HSE06 at r²SCAN's lattice predicts that a complex of Ag substituting for Zn and a H interstitial in zinc blende ZnS (charge 0, C3v symmetry, local vibrational mode: the 2nd highest of 4, a bend or wag of H across its bond to S, 2-fold degenerate) has a harmonic wavenumber for a supercell of 64 lattice sites with single-k-point sampling of 500 cm⁻¹. r²SCAN on HSE06 geometries gives a substitutional Ag impurity in cubic diamond (C) (charge 0, spin 3/2, about Td symmetry, nucleus: Ag with 12 C at 1.90 to 2.58 Å, part of the defect and with the most spin) an atomic spin population (Voronoi partitioning) of 0.511 electrons. HSE06 on r²SCAN geometries gives an O atom (neighbours Ga at 1.87 Å (which has 5 O), Ga at 2.10 Å (5 O), In at 2.14 Å (6 O), In at 2.26 Å (5 O); 2.49 Å from the defect) at an O vacancy with one H 2.3 Å away (charge -1; as H on metal; the missing O was bonded to 1 In and 3 Ga; the metals nearest to the vacant site are Ga at 1.6 Å, Ga at 1.7 Å, Ga at 2.3 Å, In at 2.7 Å and Ga at 3.3 Å) in a-InGaO (In:Ga = 1:2) (remark: such values missed their lab check; a learned potential made the glass; metals trap two of the electrons, and in HSE06 such forms are almost never as stable as charge +1) a ¹⁷O C_Q of -2.58 MHz and an EFG asymmetry parameter η of 0.15. DFT-r2SCAN gives an In atom (bonded to 5 O; 3.91 Å from the defect) at an O vacancy with one H 2.0 Å away (charge -1; as H on metal; the missing O was bonded to 1 In and 3 Zn; the metals nearest to the vacant site are In at 1.6 Å, Zn at 1.9 Å, Zn at 2.1 Å, Zn at 2.6 Å and Zn at 3.3 Å) in amorphous In-Zn oxide (In:Zn = 1:1) (remark: not checked against measurements; a learned potential made the glass; it may ionize in a larger cell; metals trap two of the electrons, and in HSE06 such forms are almost never as stable as charge +1; without the cell's charged background, about 0.2 eV higher per unit of positive charge; with the core hole its sign may differ) an initial-state In 1s core-level binding energy shift relative to the In average in the defect-free film of -0.23 eV and an In 1s binding energy shift in the initial-state approximation, relative to the same atom without the defect of -0.22 eV. harmonic transition-state theory on RPBE//rev-vdW-DF2 predicts that SiCl4(ads) → SiCl3(ads) + Cl(ads) on Mo3Si(110) (Si termination, Si precoverage 5.9 nm⁻²) (1.35 nm² surface supercell) (remark: the reactant is unbound in this method, so this means little) has a log10(k_1/s⁻¹), forward step, T = 200 °C of -2.9, a log10(k_1/s⁻¹), forward step, T = 300 °C of -0.3 and a log10(k_1/s⁻¹), forward step, T = 400 °C of 1.6. r²SCAN+rVV10 predicts that the etch step (*Ge)(*GeH)GeF2 + HF(g) + HF(g) → (*GeH)GeF3 + *GeH + HF(g) (HF breaking the Ge-Ge back bond, with a second HF as the proton's relay; once the site has reacted with 1 HF) on hydrogen-terminated germanium (110) with one Ge-H bond per top-layer atom (1.36 nm² supercell) has a change in zero-point energy on co-adsorption of the two molecules before they react of 0.15 eV and a vibrational zero-point energy of the separated products relative to that of the separated reactants of 0.01 eV. r²SCAN with a full core hole predicts that an O atom (neighbours In at 2.11 Å (which has 5 O), In at 2.20 Å (5 O), In at 2.21 Å (5 O), In at 2.30 Å (4 O); 2.7 Å from the defect) at an O vacancy (charge 0; the missing O was bonded to 4 In; nearest metals In at 1.5 Å, In at 1.9 Å, In at 2.4 Å, In at 2.6 Å and In at 3.7 Å) in amorphous In-Ga-Zn-O (In:Ga:Zn = 10:1:1) (broadening = 1 eV, energy calibrated to expt. ZnO peak) (remark: not checked against measurements; a learned potential made the glass; includes a lasting rearrangement of the glass) has a cross section at the 1st of 2 maxima in the O K-edge NEXAFS spectrum of 1.07 Mb and a peak absorption cross section at the oxygen K edge (2nd peak out of 2) of 0.72 Mb. DFT-HSE06 gives Al on Hf's site next to interstitial H in HfO2 (Pca21) (charge +1, spin 1/2, about C1 symmetry, nucleus: O with 2 Hf at 2.04 to 2.13 Å and 1 O at 2.29 Å, with the most spin) (remark: a lower, rearranged state exists; the electron may be partly the host's own) a l = 1 component of the spin population in the atom's PAW sphere of 0.530 electrons.